Calculated properties

Formula	Method	Distance to the nearest Cu atom (at the easiest hop's saddle) [Å]	Height above the clean surface's outermost atom (at the easiest hop's saddle) [Å]	Bader charge (at the easiest hop's saddle) [e]	Magnitude of its Hirshfeld spin moment (at the easiest hop's saddle) [μB]
isolated Cu adatom on Cu(100) biaxially compressed by 3%	r2SCAN+rVV10	2.29	1.86	0.02	0.00